Computed values

CaPdF₆ (R3̄m, #166) by r2SCAN meta-GGA => mean Bader atomic volume of calcium 12.5 Å³, mean Bader atomic volume of palladium 10.4 Å³, mean Bader atomic volume of fluorine 12.4 Å³
HfZrCSb (P6₃mc, #186) by r2SCAN meta-GGA => mean Bader atomic volume of hafnium 13.4 Å³, mean Bader atomic volume of zirconium 13.8 Å³, mean Bader atomic volume of carbon 15.2 Å³, mean Bader atomic volume of antimony 28.3 Å³
K2AgMnCl5 (Cmc21) by r²SCAN+U+rVV10 => mean Bader atomic volume of potassium 20.1 Å³, mean Bader atomic volume of silver 20.8 Å³, mean Bader atomic volume of manganese 12.4 Å³, mean Bader atomic volume of chlorine 30.3 Å³
La₄FeSn (Immm, #71) by r2SCAN meta-GGA => mean Bader atomic volume of lanthanum 28.6 Å³, mean Bader atomic volume of iron 23.0 Å³, mean Bader atomic volume of tin 44.7 Å³